First-principles data

MoCl2/Mo(321) | rev-vdW-DF2 (remark: some starts fell apart, so it may be short-lived) | shortest bond from adsorbate Mo to surface Mo 2.40 Å | closest Cl(ads)–Mo(surf) contact 2.52 Å | largest Mo-Cl bond length inside the adsorbate 2.63 Å